compound, space group, case, method, average volume per atom [A^3/atom]
rhombohedral Ge₄Si₃, #160, (0001)-plane biaxial strain: -2.4%, PET-MAD-S 1.6 (machine-learned potential), 20.8